Relaxed structures from a DFT study of N on O's site near the interface of amorphous Al2O3 on amorphous InGa3Zn2O8

They can include metastable forms and reference structures, such as a clean host or a free molecule. Learned potentials proposed many of the starting structures, and made any amorphous part.

A periodic cell (Al52Ga30In10NO157Zn20, charge +5), relaxed in HSE06:
270
Lattice="11 0 0 0 11 0 0 0 25.3497" pbc="T T T"
Ga 8.492 3.95 0.033
Ga 5.342 5.06 0.227
O 0.35 10.003 0.235
In 2.518 3.844 0.332
O 7.882 9.065 0.427
Zn 3.672 0.757 0.787
Ga 9.64 9.167 0.784
O 6.307 6.609 0.944
O 9.069 5.438 1.013
Ga 3.179 7.198 1.027
Zn 8.055 1.065 1.138
O 5.858 3.279 1.143
O 3.729 5.462 1.098
In 0.015 6.265 1.1
O 1.501 7.882 1.282
O 9.077 2.801 1.403
Zn 0.086 2.967 1.538
O 0.392 1.063 1.74
O 3 2.37 1.727
Zn 1.385 10.065 1.875
O 9.094 10.621 2.041
O 9.93 7.891 2.201
O 0.623 4.647 2.337
O 3.145 10.608 2.318
O 6.613 0.761 2.393
O 4.257 7.845 2.43
Zn 8.456 6.582 2.484
Ga 5.897 2.429 2.748
Ga 5.837 6.924 2.699
Zn 9.039 3.67 3.087
Ga 10.256 0.513 3.18
In 7.309 9.975 3.203
O 7.24 7.934 3.258
Ga 3.949 9.398 3.369
Ga 2.799 2.014 3.501
O 0.4 10.014 3.669
Ga 10.699 8.262 3.8
O 5.874 5.482 3.866
O 4.579 2.269 4.021
O 7.254 2.976 3.959
O 8.938 5.36 4.01
O 9.864 2.064 4.121
Ga 1.117 5.021 4.053
O 0.916 6.934 4.051
O 5.428 9.927 4.31
O 1.676 3.145 4.386
O 8.612 10.882 4.7
O 2.801 0.705 5.025
O 3.186 8.771 4.988
Ga 7.908 1.585 5.076
O 2.747 5.439 5.138
Zn 4.524 5.948 5.078
Zn 1.734 10.079 5.12
In 7.362 4.7 5.209
O 9.742 8.132 5.329
Ga 4.596 1.15 5.539
Zn 2.054 7.259 5.598
Zn 10.451 2.992 5.746
O 0.175 4.801 5.726
Zn 9.84 6.234 5.727
Ga 5.08 9.007 5.922
O 6.357 1.044 6.035
O 8.476 2.913 6.322
In 2.276 3.784 6.301
O 5.246 7.229 6.27
In 9.038 9.745 6.455
O 6.975 9.197 6.7
O 5.322 4.525 6.837
O 8.157 5.801 6.827
O 0.787 10.233 6.81
O 3.742 2.343 6.869
Zn 1.9 0.807 7.086
O 4.612 10.354 7.138
O 0.852 2.495 7.189
Zn 6.957 7.319 7.235
O 1.508 7.38 7.408
Ga 6.486 10.785 7.644
O 3.569 5.114 7.847
O 8.351 0.231 7.852
N 4.796 4.864 7.877
Ga 0.612 8.842 8.034
O 9.794 8.597 8.056
In 7.975 2.256 8.257
Ga 4.282 1.865 8.543
O 6.032 1.422 8.696
Zn 8.56 5.324 8.731
O 3.026 0.511 8.791
Zn 2.725 6.88 8.753
Ga 0.224 2.695 8.939
O 9.578 3.478 9.046
O 4.175 8.065 8.982
Ga 4.038 9.888 9.068
O 7.421 7.257 9.187
O 0.003 0.928 9.365
O 7.186 3.974 9.494
Ga 9.102 7.987 9.629
O 5.888 10.008 9.563
O 1.418 3.818 9.791
O 1.025 9.164 9.802
O 4.215 3.112 9.9
Ga 5.51 4.43 9.882
O 9.803 6.296 9.949
Zn 1.609 0.035 10.142
Ga 9.658 0.156 10.348
In 5.803 7.955 10.303
O 8.211 1.327 10.466
Zn 6.366 0.588 10.603
O 1.999 6.583 10.564
O 4.973 5.924 10.681
O 9.125 9.425 10.775
In 0.277 5.281 10.941
O 3.236 9.785 10.935
Ga 2.674 3.114 10.976
In 8.688 3.235 11.117
Ga 1.929 8.441 11.363
O 2.225 1.437 11.468
Ga 3.439 6.045 11.686
O 10.583 3.419 11.851
O 10.66 0.056 11.956
O 5.302 1.016 12.112
O 3.13 4.337 12.248
O 8.055 4.757 12.272
O 6.192 7.856 12.279
Zn 3.696 0.02 12.39
O 0.508 8.264 12.644
Ga 9.934 9.377 12.623
Zn 7.68 6.562 12.655
O 3.145 7.541 12.668
Ga 1.007 0.96 12.826
O 0.443 5.459 13.021
O 8.567 8.241 13.216
Ga 6.276 1.562 13.586
O 6.113 3.457 13.572
Al 10.919 3.85 13.62
O 2.136 10.716 13.551
O 8.146 1.945 13.651
Ga 6.849 8.856 13.698
Zn 4.383 4.197 13.762
O 0.864 2.357 13.937
Al 7.799 4.009 13.889
Al 0.668 6.937 13.886
O 6.529 10.586 14.122
O 4.65 6.029 14.416
Al 3.557 7.405 14.418
O 9.841 10.292 14.353
O 9.443 3.905 14.586
O 7.571 5.726 14.689
Ga 9.202 0.98 14.888
O 2.073 6.526 14.913
O 10.408 7.262 15.032
O 3.503 9.07 15.028
O 6.234 7.915 15.187
Al 2.212 10.331 15.303
O 5.513 1.582 15.366
O 3.359 3.669 15.387
O 0.688 4.107 15.648
Al 5.959 6.126 15.604
Al 10.134 8.999 15.566
Al 8.875 6.578 15.711
Al 6.342 0.108 15.822
Al 1.215 2.319 15.772
Al 2.22 4.988 15.811
O 2.321 0.971 15.96
O 0.741 9.561 16.047
O 10.434 1.844 16.081
O 8.044 0.368 16.216
O 8.635 8.332 16.213
Al 4.768 2.963 16.256
Al 9.873 3.626 16.392
O 5.862 4.393 16.436
Al 4.169 9.043 16.693
O 9.159 5.244 16.845
Al 6.963 8.403 16.798
O 5.741 9.791 16.765
O 4.153 7.337 16.948
O 8.157 2.956 16.997
O 6.987 6.515 17.151
Al 7.441 4.569 17.303
O 2.941 10.078 17.354
O 2.385 5.249 17.524
Al 8.105 1.349 17.691
O 4.321 2.101 17.704
O 1.587 2.538 17.701
Al 2.759 0.988 17.843
Al 1.163 9.523 17.822
Al 2.961 6.824 18.13
O 10.476 3.55 18.248
O 1.514 7.825 18.228
O 6.605 0.694 18.371
O 1.103 0.192 18.549
O 7.174 8.621 18.536
O 10.451 9.129 18.481
Al 0.067 1.789 18.561
Al 1.352 4.214 18.576
O 9.486 0.878 18.665
Al 7.49 6.885 18.936
O 7.676 4.755 19.05
O 9.23 6.771 19.116
Al 5.165 1.581 19.203
Al 9.612 4.978 19.155
Al 10.927 7.461 19.158
O 0.406 5.606 19.312
Al 6.532 10.102 19.411
Al 9.593 10.277 19.514
O 3.517 0.808 19.599
O 3.702 6.683 19.694
O 4.949 9.28 19.725
O 6.185 6.434 20.043
O 6.025 2.899 20.144
O 2.384 4.022 20.059
O 0.741 1.908 20.222
Al 6.323 4.687 20.436
O 8.06 10.109 20.368
Al 1.233 0.139 20.475
O 5.76 0.439 20.64
O 2.321 9.683 20.636
Al 5.098 7.751 20.657
Al 4 10.427 20.721
Al 3.185 5.444 20.802
O 9.788 4.567 20.859
O 0.266 7.611 20.866
O 10.627 10.471 20.869
Al 1.668 2.909 21.282
Al 0.281 5.741 21.385
Al 6.593 1.767 21.466
O 4.64 4.711 21.527
Al 1.896 8.111 21.589
O 2.007 6.24 21.785
O 6.425 8.348 21.788
O 7.332 4.76 21.93
O 3.813 8.002 21.948
O 8.298 2.092 21.952
Al 7.752 9.416 21.979
Al 8.85 3.815 22.088
O 1.291 0.449 22.286
O 3.028 2.364 22.324
O 0.82 4.004 22.282
Al 10.857 10.208 22.605
O 4.145 10.747 22.596
Al 4.374 3.416 22.693
O 9.325 9.02 22.721
O 5.767 2.375 22.889
O 10.44 6.007 22.971
O 7.215 10.864 22.994
Al 2.765 0.746 23.107
O 1.069 8.909 23.076
Al 6.832 5.709 23.304
Al 8.508 1.093 23.445
Al 9.59 7.424 23.468
Al 4.386 7.834 23.57
Al 5.557 10.617 23.733
O 10.125 0.474 23.849
O 9.445 3.778 23.782
Al 0.146 4.4 23.819
O 5.295 6.338 23.904
O 7.898 6.974 23.898
O 5.545 8.948 24.383
O 4.285 3.667 24.466
O 6.854 4.39 24.558
O 3.007 7.963 24.687
O 2.265 0.604 24.77
O 7.682 1.871 24.789
Al 5.934 2.485 24.757
Al 1.209 8.5 24.796
O 5.193 0.832 24.972
O 0.665 2.759 24.986
O 1.153 5.279 24.995
O 10.478 7.781 24.963
Al 0.517 0.888 25.129
Al 6.854 7.889 25.069

A periodic cell (Al52Ga30In10NO157Zn20, charge +4, net moment 1 μB), relaxed in HSE06:
270
Lattice="11 0 0 0 11 0 0 0 25.3497" pbc="T T T"
Ga 8.492 3.979 0.055
Ga 5.345 5.067 0.238
O 0.346 9.999 0.241
In 2.515 3.84 0.352
O 7.897 9.101 0.377
Zn 3.668 0.759 0.795
Ga 9.635 9.172 0.807
O 6.291 6.635 0.943
O 9.053 5.464 1.047
Ga 3.183 7.212 1.041
O 3.723 5.468 1.089
In 0.006 6.27 1.133
Zn 8.059 1.075 1.154
O 5.861 3.283 1.161
O 1.492 7.872 1.284
O 9.055 2.831 1.436
Zn 0.065 2.975 1.557
O 0.369 1.068 1.735
O 2.996 2.368 1.757
Zn 1.368 10.04 1.893
O 9.081 10.625 2.077
O 9.909 7.903 2.235
O 3.149 10.537 2.247
O 6.623 0.785 2.412
O 0.615 4.647 2.362
O 4.252 7.854 2.445
Zn 8.445 6.579 2.558
Ga 5.828 6.933 2.717
Ga 5.911 2.455 2.788
Zn 8.995 3.687 3.143
Ga 10.259 0.53 3.193
O 7.223 7.979 3.256
In 7.29 10.017 3.259
Ga 3.929 9.405 3.388
Ga 2.824 2.048 3.549
O 0.377 10.018 3.689
O 5.878 5.488 3.842
Ga 10.657 8.274 3.85
O 7.253 2.994 4.02
O 4.61 2.235 4.061
Ga 1.125 5.025 4.077
O 8.87 5.363 4.085
O 0.863 6.949 4.082
O 9.858 2.069 4.15
O 5.391 9.994 4.344
O 1.692 3.155 4.443
O 8.616 10.888 4.768
O 2.808 0.657 4.928
O 3.166 8.769 5.008
Ga 7.935 1.619 5.135
O 2.727 5.484 5.076
Zn 4.537 5.904 5.119
Zn 1.71 10.078 5.142
In 7.269 4.705 5.334
O 9.754 8.136 5.423
Ga 4.624 1.031 5.543
Zn 2.022 7.249 5.637
Zn 10.457 3.001 5.795
O 0.181 4.81 5.75
Zn 9.814 6.199 5.758
Ga 5.018 9.03 5.947
O 6.409 1.055 6.088
O 5.31 7.28 6.205
O 8.502 2.9 6.403
In 2.294 3.851 6.363
In 9.014 9.74 6.494
O 5.233 4.499 6.562
O 6.984 9.258 6.8
O 3.639 2.215 6.854
O 8.184 5.84 6.894
O 0.854 10.299 6.869
Zn 1.986 0.877 7.028
O 4.587 10.468 7.048
O 0.834 2.498 7.224
Zn 6.954 7.325 7.248
O 1.471 7.411 7.462
N 4.771 4.885 7.716
O 3.449 5.132 7.714
Ga 6.432 10.837 7.682
O 8.408 0.261 8.04
Ga 0.702 8.919 8.103
O 9.847 8.915 8.267
In 7.899 2.445 8.393
Ga 4.248 1.88 8.532
O 6.002 1.444 8.709
Zn 2.789 6.789 8.728
O 4.141 8.144 8.845
O 3.024 0.496 8.869
Ga 0.166 2.761 8.942
Zn 8.567 5.327 8.874
O 9.562 3.544 9.131
O 7.457 7.389 9.21
Ga 3.971 9.913 9.201
O 7.056 4.145 9.259
O 10.869 1.025 9.583
Ga 5.365 4.504 9.578
O 5.853 10.048 9.575
Ga 9.31 0.046 9.704
O 1.39 3.901 9.747
Ga 9.117 8.052 9.721
O 4.16 3.117 9.871
O 1.159 9.274 9.864
Zn 1.512 0.148 10.125
O 9.767 6.388 10.106
In 5.722 7.942 10.224
O 8.125 1.309 10.467
O 4.798 5.961 10.46
Zn 6.276 0.65 10.637
O 2.015 6.672 10.613
Ga 2.62 3.167 10.924
O 9.288 9.553 10.859
In 0.286 5.34 11.006
O 3.412 9.674 11.066
O 2.174 1.469 11.421
Ga 2.001 8.463 11.439
In 9.121 2.592 11.741
Ga 3.462 6.08 11.715
O 10.906 3.515 11.978
O 5.197 1.091 12.132
O 6.227 7.524 12.135
O 3.124 4.358 12.216
O 8.161 4.463 12.172
Zn 7.809 6.297 12.224
Zn 3.623 0.044 12.428
O 0.556 8.363 12.692
Ga 9.835 9.207 12.686
O 10.217 0.957 12.754
O 3.266 7.49 12.831
Ga 1 1.269 12.876
O 8.559 7.917 13.048
O 0.556 5.629 13.079
Ga 6.171 1.742 13.515
O 1.976 10.81 13.467
O 8.023 2.049 13.63
O 6.011 3.588 13.646
Ga 6.822 8.521 13.581
Al 0.183 4.026 13.775
Zn 4.178 4.045 13.783
O 1.352 2.66 13.944
Al 7.82 3.998 13.86
O 6.628 10.293 13.876
Al 0.745 7.072 13.997
O 9.75 10.045 14.33
O 9.546 3.946 14.513
Ga 9.423 0.933 14.604
Al 3.686 7.461 14.649
O 7.523 5.619 14.673
O 4.274 5.734 14.862
O 5.905 7.669 15.022
O 3.441 9.222 15.041
O 2.07 6.744 15.09
O 10.399 7.269 15.094
Al 2.077 10.38 15.182
O 5.554 1.407 15.255
O 3.312 3.45 15.515
Al 6.513 10.924 15.502
Al 5.915 5.854 15.581
Al 8.866 6.479 15.598
O 0.822 4.261 15.668
Al 10.04 8.945 15.699
O 10.596 1.882 15.85
Al 1.518 2.467 15.759
Al 2.475 5.121 15.793
O 8.157 0.357 15.991
O 2.356 0.912 15.985
O 8.42 8.208 16.047
O 0.693 9.595 16.05
Al 4.822 2.762 16.232
Al 9.938 3.581 16.32
O 5.901 4.177 16.449
O 5.796 9.753 16.569
Al 6.759 8.219 16.708
Al 4.138 9.225 16.689
O 9.137 5.196 16.798
O 8.241 2.88 16.928
O 4.118 7.517 16.942
O 6.846 6.387 17.115
Al 7.478 4.449 17.282
Al 8.148 1.242 17.531
O 2.533 5.286 17.539
O 2.961 10.098 17.555
O 4.388 1.94 17.688
O 1.661 2.544 17.711
Al 1.176 9.542 17.811
Al 2.782 0.946 17.879
Al 2.982 6.907 18.131
O 10.509 3.525 18.189
O 1.498 7.845 18.232
O 6.689 0.614 18.336
O 7.085 8.528 18.433
O 10.401 9.107 18.366
Al 0.1 1.798 18.547
Al 1.414 4.247 18.508
O 1.085 0.196 18.57
O 9.523 0.845 18.564
Al 7.463 6.816 18.871
O 7.692 4.709 19.021
O 9.213 6.746 19.046
Al 9.634 4.955 19.102
Al 10.911 7.438 19.105
Al 5.231 1.512 19.202
O 0.406 5.602 19.222
Al 6.568 10.039 19.344
Al 9.618 10.272 19.458
O 3.527 0.83 19.664
O 3.718 6.716 19.696
O 4.971 9.274 19.727
O 2.378 4.045 20.044
O 6.192 6.395 20.029
O 6.047 2.869 20.136
O 0.735 1.911 20.229
O 8.09 10.011 20.299
Al 6.336 4.654 20.427
Al 1.245 0.142 20.476
O 5.817 0.409 20.621
Al 5.115 7.736 20.649
O 2.327 9.675 20.639
Al 4.013 10.416 20.723
O 9.8 4.579 20.829
Al 3.198 5.454 20.782
O 0.256 7.595 20.818
O 10.635 10.448 20.835
Al 1.669 2.933 21.263
Al 0.272 5.746 21.376
Al 6.612 1.748 21.47
O 4.64 4.694 21.515
Al 1.893 8.107 21.568
O 2.003 6.241 21.758
O 6.445 8.313 21.779
O 7.341 4.752 21.927
O 3.822 7.998 21.947
Al 7.76 9.399 21.944
O 8.318 2.097 21.958
Al 8.871 3.825 22.08
O 1.288 0.425 22.285
O 3.011 2.374 22.326
O 0.807 4.008 22.281
Al 10.855 10.196 22.587
O 4.154 10.759 22.59
Al 4.374 3.408 22.694
O 9.326 9.014 22.707
O 5.772 2.369 22.886
O 10.439 6.018 22.962
O 7.22 10.865 22.957
Al 2.761 0.75 23.1
O 1.053 8.883 23.067
Al 6.831 5.705 23.3
Al 8.513 1.087 23.448
Al 9.586 7.428 23.479
Al 4.384 7.826 23.572
Al 5.564 10.62 23.729
O 10.13 0.468 23.84
O 9.44 3.803 23.793
Al 0.148 4.404 23.827
O 5.286 6.323 23.894
O 7.896 6.966 23.906
O 5.55 8.946 24.368
O 4.287 3.655 24.472
O 6.854 4.391 24.566
O 3.005 7.966 24.692
O 2.263 0.62 24.765
O 7.686 1.858 24.794
Al 5.937 2.485 24.767
Al 1.201 8.49 24.796
O 5.196 0.829 24.973
O 0.654 2.763 24.998
O 1.141 5.279 25.014
O 10.47 7.776 24.977
Al 0.516 0.888 25.135
Al 6.862 7.901 25.074

A periodic cell (Al52Ga30In10NO157Zn20, charge +4, net moment 1 μB), relaxed in HSE06:
270
Lattice="11 0 0 0 11 0 0 0 25.3497" pbc="T T T"
Ga 8.504 3.976 0.007
Ga 5.364 5.077 0.226
O 0.374 9.984 0.182
In 2.531 3.868 0.357
O 7.908 9.087 0.406
Zn 3.661 0.791 0.813
Ga 9.664 9.165 0.795
O 9.102 5.467 0.96
O 6.301 6.628 0.954
Ga 3.219 7.219 1.03
Zn 8.075 1.094 1.122
O 5.867 3.308 1.134
O 3.745 5.474 1.074
In 0.05 6.255 1.145
O 1.522 7.866 1.266
O 9.098 2.824 1.363
O 0.391 1.064 1.643
Zn 0.119 2.975 1.555
O 2.971 2.398 1.784
Zn 1.423 9.991 1.818
O 9.115 10.64 2.026
O 9.961 7.91 2.231
O 3.178 10.535 2.251
O 6.637 0.819 2.391
O 0.74 4.639 2.355
O 4.287 7.828 2.446
Zn 8.495 6.565 2.495
Ga 5.986 2.515 2.767
Ga 5.872 6.915 2.757
Ga 10.32 0.538 3.118
Zn 9.084 3.655 3.076
O 7.298 7.964 3.215
In 7.338 10.008 3.161
Ga 4.006 9.401 3.354
Ga 2.857 2.225 3.593
O 0.43 10.022 3.587
Ga 10.702 8.28 3.848
O 9.079 5.353 3.934
O 6.008 5.512 3.92
O 10.025 2.095 4.041
O 4.658 2.448 4.038
O 7.344 3.025 3.977
Ga 1.181 5.045 4.11
O 0.915 6.948 4.083
O 5.506 9.898 4.267
O 1.716 3.231 4.566
O 8.593 10.972 4.693
O 2.911 0.823 5.005
O 3.207 8.873 4.999
Zn 1.795 10.244 4.977
Ga 7.905 1.655 5.1
O 2.874 5.514 5.132
In 7.625 4.835 5.279
Zn 4.723 5.771 5.312
Zn 2.207 7.298 5.539
O 9.854 8.294 5.463
Ga 4.646 1.406 5.591
Zn 10.605 2.97 5.705
O 0.259 4.844 5.815
Ga 5.162 9.037 5.891
O 6.383 1.104 6.115
Zn 10.327 6.5 6.169
O 5.444 7.286 6.242
O 8.642 2.868 6.334
In 9.03 9.914 6.441
O 0.631 10.551 6.524
In 2.216 4.095 6.601
O 5.923 4.471 6.648
O 7.03 9.324 6.78
O 3.765 2.512 6.888
O 8.515 6.014 6.895
Zn 1.965 0.98 7.008
O 4.58 10.363 7.08
O 1.064 7.397 7.151
Zn 7.12 7.383 7.241
O 0.829 2.557 7.314
Ga 0.614 9.101 7.647
Ga 6.373 10.808 7.759
N 5.947 4.724 7.929
O 8.389 0.279 8.04
O 2.972 5.394 8.032
In 7.921 2.359 8.265
O 9.888 9.164 8.377
Ga 4.279 1.979 8.564
O 6.998 4.302 8.597
O 6.024 1.486 8.738
Zn 8.829 5.31 8.724
O 3.042 0.638 8.762
Zn 2.36 7.149 8.768
O 4.131 8.022 8.846
Ga 3.761 9.814 8.78
O 1.843 9.351 8.93
Ga 0.126 2.704 9.033
Ga 4.373 4.969 9.054
O 9.457 3.451 9.191
O 7.536 7.482 9.212
O 5.705 10.057 9.542
O 10.948 0.926 9.636
Ga 9.207 8.054 9.742
Ga 9.373 10.953 9.695
O 4.045 3.284 9.801
O 1.253 3.91 9.867
O 9.904 6.381 9.995
Zn 1.651 0.016 10.097
In 5.727 7.962 10.151
O 8.147 1.184 10.49
O 4.826 5.963 10.489
Zn 6.261 0.595 10.632
O 1.939 6.83 10.81
Ga 2.579 3.196 10.945
O 9.47 9.485 10.945
O 2.956 9.805 11.14
In 0.278 5.361 11.156
O 2.155 1.506 11.438
Ga 3.497 6.124 11.717
In 9.072 2.513 11.777
Ga 2.105 8.44 11.961
O 5.18 1.089 12.12
O 10.818 3.501 12.07
O 6.239 7.562 12.082
O 3.041 4.423 12.238
O 8.128 4.438 12.186
Zn 7.713 6.26 12.226
Zn 3.555 0.148 12.41
O 10.175 0.886 12.815
Ga 9.805 9.176 12.841
Ga 0.947 1.277 12.862
O 3.422 7.487 12.942
O 0.537 8.333 12.956
O 8.548 7.847 13.118
O 0.429 5.631 13.227
Ga 6.136 1.741 13.514
O 1.928 10.829 13.485
O 7.985 2.027 13.647
Ga 6.799 8.478 13.595
O 5.975 3.583 13.686
Zn 4.136 4.031 13.764
Al 0.116 3.992 13.86
Al 7.796 3.976 13.883
O 6.628 10.252 13.865
O 1.294 2.635 13.978
Al 0.641 7.021 14.233
O 9.721 9.99 14.489
O 9.489 3.897 14.598
Ga 9.411 0.876 14.659
O 7.497 5.587 14.716
Al 3.739 7.448 14.802
O 4.237 5.67 14.932
O 5.821 7.617 15.012
O 2.082 6.722 15.148
O 3.41 9.237 15.071
O 5.518 1.364 15.242
Al 2.04 10.383 15.176
O 10.357 7.234 15.371
O 3.289 3.388 15.499
Al 6.496 10.891 15.481
Al 5.891 5.779 15.597
O 0.82 4.236 15.725
Al 8.777 6.466 15.722
Al 1.488 2.438 15.782
Al 2.507 5.076 15.797
O 10.565 1.841 15.894
O 8.113 0.337 16.017
O 2.333 0.89 16.018
Al 9.997 8.941 15.962
O 8.311 8.2 16.081
O 0.718 9.579 16.067
Al 4.789 2.71 16.227
Al 9.861 3.509 16.384
O 5.861 4.124 16.479
O 5.768 9.742 16.558
Al 6.663 8.184 16.73
Al 4.107 9.273 16.71
O 9.067 5.137 16.888
O 4.093 7.547 16.922
O 8.17 2.827 16.971
O 6.79 6.352 17.128
Al 7.409 4.384 17.335
O 2.613 5.252 17.537
Al 8.097 1.193 17.564
O 2.973 10.116 17.633
O 4.363 1.915 17.7
O 1.632 2.523 17.732
Al 1.208 9.548 17.8
Al 2.758 0.95 17.905
Al 2.964 6.898 18.117
O 10.429 3.431 18.206
O 1.501 7.87 18.239
O 10.318 9.073 18.184
O 6.64 0.576 18.357
Al 1.381 4.249 18.421
O 6.998 8.495 18.451
O 1.045 0.169 18.583
O 9.485 0.787 18.572
Al 0.055 1.761 18.57
O 0.314 5.615 18.847
Al 7.407 6.796 18.895
Al 9.603 4.969 19.011
Al 10.887 7.375 19.015
O 7.641 4.697 19.055
O 9.148 6.769 19.055
Al 5.201 1.49 19.217
Al 6.531 10.014 19.366
Al 9.595 10.204 19.419
O 3.49 0.838 19.7
O 3.665 6.723 19.7
O 4.929 9.267 19.736
O 2.251 4.091 20.026
O 6.133 6.377 20.047
O 6.02 2.848 20.134
O 0.69 1.867 20.255
O 8.076 9.966 20.287
Al 6.297 4.635 20.438
Al 1.225 0.108 20.48
O 5.795 0.388 20.635
O 2.313 9.651 20.636
O 0.267 7.489 20.736
Al 5.08 7.731 20.652
Al 3.987 10.408 20.737
O 9.852 4.629 20.768
Al 3.156 5.444 20.772
O 10.635 10.342 20.792
Al 1.616 2.937 21.243
Al 6.604 1.734 21.465
O 4.596 4.662 21.487
Al 0.247 5.737 21.476
Al 1.886 8.074 21.538
O 1.988 6.215 21.796
O 6.414 8.314 21.78
O 8.314 2.111 21.913
O 7.35 4.761 21.906
O 3.801 7.984 21.945
Al 7.74 9.389 21.945
Al 8.899 3.847 22.021
O 1.261 0.37 22.293
O 2.966 2.368 22.3
O 0.769 3.997 22.293
Al 10.832 10.154 22.573
O 4.135 10.753 22.599
Al 4.34 3.387 22.682
O 9.307 8.995 22.708
O 5.751 2.363 22.869
O 7.213 10.878 22.938
O 10.381 5.995 23.001
O 1.022 8.818 23.027
Al 2.737 0.747 23.089
Al 6.831 5.711 23.283
Al 8.516 1.116 23.418
Al 9.562 7.421 23.51
Al 4.397 7.832 23.559
O 9.437 3.746 23.745
Al 5.557 10.632 23.731
O 10.116 0.461 23.814
Al 0.148 4.322 23.872
O 5.282 6.319 23.88
O 7.873 6.979 23.909
O 5.559 8.952 24.37
O 4.279 3.646 24.457
O 6.858 4.396 24.538
Al 5.928 2.491 24.748
O 3.019 7.974 24.678
O 2.274 0.65 24.76
O 7.67 1.863 24.763
Al 1.208 8.46 24.762
O 5.188 0.838 24.977
O 0.658 2.777 24.964
O 1.151 5.28 24.992
O 10.476 7.767 24.983
Al 0.516 0.885 25.104
Al 6.86 7.903 25.095
